Compound	Space group	Functional	Remark	ΔE_mix vs. P-43m Pb4C3Ge and P-43m Pb4C3Sn [meV atom⁻¹]
Pb8C6SnGe	F-43m	r2SCAN	doubtful: it includes the strain energy of another functional's geometry	4.779